rhombohedral NaAsO2NH (R-3) | HSE06 | calculated band gap 5.5 eV